First-principles data

Compound  System  Theory  Wiberg bond order, Mo to the alcoholic O of the ligand  Minimum Wiberg bond order between Mo and a carboxyl O of the ligand  Maximum Mo–O(carboxyl) Wiberg bond index (WBI)  Mo-OH bond order (Wiberg)  Smallest Wiberg bond order among the Mo–OH2 bonds  Largest Mo–O(water) Wiberg bond index
[Mo(C4H3O6)(OH)(H2O)2](aq)  octahedral, triplet, ligand bound by 1 alcohol O and 2 carboxyl O, protonated at alcohol O; ligand, in any protonation state: L-tartrate  ωB97M-V/SMD//B3LYP-D4 with no outer waters  0.89  0.39  0.50  0.90  0.31  0.32